r²SCAN gives SrMgTiO₄ (P4/nmm, #129) a formation energy from the elements of -3.2 eV per atom.
r²SCAN predicts that GdTa₂BeB₅ (P6₃/mmc, #194) has a formation energy from the elements of -0.7 eV per atom.
r²SCAN predicts that Cs4Ge5Si4 (I4mm) has a formation energy from the elements of -0.1 eV per atom.
r²SCAN predicts that δ-dinickel silicide has a formation energy from the elements of -0.5 eV per atom. Measurements on it find a formation enthalpy of -132 kJ/mol (anti-PbCl2 type, low-temperature form, 298 K).
r²SCAN+rVV10 predicts that Cu₃Cl₄ (I-42m, #121) has a formation energy from the elements of -0.7 eV per atom.
GGA-PBE gives Sc₂H (Pmc2₁, #26) a formation energy from the elements of -0.3 eV per atom.
r²SCAN gives barium hydride nitride (R-3m, #166) a formation energy from the elements of -0.7 eV per atom.
GGA-PBE predicts that Pd2HfGa (Fm-3m) has a formation energy from the elements of -0.7 eV per atom.
r²SCAN predicts that BaSc₂OF₆ (Amm2, #38) has a formation energy from the elements of -4.2 eV per atom.
HSE predicts that SrMg₂N₂ (P-3m1, #164) has a formation energy from the elements of -0.7 eV per atom.
r²SCAN+rVV10 predicts that platinous iodide (P4₂/m, #84) has a formation energy from the elements of -0.1 eV per atom. Measurements on PtI2 (phase not stated) find a formation enthalpy of -17 kJ/mol, or -0.0587 eV/atom (298.15 K).
r²SCAN+U predicts that LiV₂F₆ (P4₂/mnm, #136) has a formation energy from the elements of -3.2 eV per atom.
GGA-PBEsol predicts that ordered Hf₀.₅Zr₀.₅Ni (Amm2, #38) has a formation energy from the elements of -0.5 eV per atom.
GGA-PBE predicts that Zr₂Ni₂AlSb (P-4m2, #115) has a formation energy from the elements of -0.7 eV per atom.
r²SCAN+U predicts that Sr₃Fe₄CrO₁₂ (C2, #5) has a formation energy from the elements of -2.2 eV per atom.
HSE gives BiOF (Cccm) a formation energy from the elements of -1.6 eV per atom.
r²SCAN gives Fe3Mo(SO4)6 (R3) a formation energy from the elements of -1.5 eV per atom.
r²SCAN gives BaIr₂Ga₂ (I4/mmm, #139) a formation energy from the elements of -0.6 eV per atom.
r²SCAN+rVV10 gives Na₂GeS₃ (Cmc2₁, #36) a formation energy from the elements of -1.0 eV per atom.
r²SCAN gives alpha-Zr(HPO3)2 (P-3) a formation energy from the elements of -2.3 eV per atom.
r²SCAN gives Hf₅Tl (P-62m, #189) a formation energy from the elements of 0.0 eV per atom.
r²SCAN gives TiMnCo₂C (P4/mmm, #123) a formation energy from the elements of -0.3 eV per atom.
GGA-PBE gives Mg₃BeB₅ (P-62m, #189) a formation energy from the elements of 0.0 eV per atom.
GGA-PBE predicts that Sr₂CrO₃ (Immm, #71) has a formation energy from the elements of -2.4 eV per atom.
r²SCAN gives UFeAl (P-62m, #189) a formation energy from the elements of -0.1 eV per atom. Measurements on UFeAl (P-62m) find a formation enthalpy of -74.1 kJ/mol (high-temperature calorimetry).
r²SCAN+rVV10 gives BiCuSCl₂ (Cmcm, #63) a formation energy from the elements of -0.8 eV per atom.
r²SCAN gives Sc2Pt5Be2Al (P4/mbm) a formation energy from the elements of -1.1 eV per atom.
r²SCAN gives ordered Cs₀.₅K₀.₅AuS₂ (P4/mnc, #128) a formation energy from the elements of -0.7 eV per atom.
GGA-PBE predicts that SnB6 (Pm-3m) (no spin) has a formation energy from the elements of 0.2 eV per atom.
HSE gives Rb2BaAs2 (R3m) a formation energy from the elements of -0.7 eV per atom.
r²SCAN gives TiPdBe₂ (P6₃/mmc, #194) a formation energy from the elements of -0.3 eV per atom.
r²SCAN gives CsTlCl₄ (I4₁/a, #88) a formation energy from the elements of -1.4 eV per atom.